DFT results

With PET-MAD-S 1.6+D3(BJ) (machine-learned potential), we obtain for rhombohedral Cd2Zn2S3Se in #160 a lowest optical-branch frequency at the BZ center (negative for an imaginary mode) of 32.65 cm^-1.
With SevenNet-0 (machine-learned potential), we obtain for rhombohedral W2RuAl3 in #166 a lowest optical-branch frequency at the BZ center (negative for an imaginary mode) of 68.39 cm^-1.
With rigid-ion Morse (force field), we obtain for tetragonal Ba4Ge3O10 in #139 a lowest optical-branch frequency at the BZ center (negative for an imaginary mode) of 62.17 cm^-1.
With PBEsol, we obtain for rhombohedral SrZnO2 in #166 a lowest optical-branch frequency at the BZ center (negative for an imaginary mode) of 116.7 cm^-1, a ⟨ε∞⟩ of 3.451, a n_avg (long-wavelength limit, mean over directions) of 1.858 and a Δn (ne − no) of 0.158.